| Crystal | Space group | System | Theory | Work function Φ [eV] |
|---|---|---|---|---|
| TiMnPt2(101) surface | P4/mmm | - | DFT (r2SCAN) | 4.00 |
| MnFe3Al(010) surface | P2_1/c | - | DFT (r2SCAN) | 4.58 |
| CaPtIn2(170) surface | Cmcm | - | DFT (r2SCAN) | 3.41 |
| La3CoCu(110) surface | P-1 | nonmagnetic calculation | DFT (r2SCAN) | 2.63 |
| Fe5Ga2Si(10-2) surface | C2/m | - | DFT (r2SCAN) | 4.45 |
| Mn2Al5(21-32) surface | P6_3/mmc | - | DFT (r2SCAN) | 4.22 |
| LiFe3Ni12(114) surface | P4/mmm | - | DFT (r2SCAN) | 4.79 |
| Zr2MoIn(331) surface | Fm-3m | - | DFT (r2SCAN) | 4.02 |
| FePt2Be | I4/mmm | (001) surface | DFT (r2SCAN) | 3.71 |
| MgGa(110) surface | I4_1/a | - | DFT-PBEsol | 3.81 |
| TiV5 | P-1 | (1-11) surface | DFT (r2SCAN) | 4.81 |
| Fe7Ni5(010) surface | Cmmm | - | DFT (r2SCAN) | 4.42 |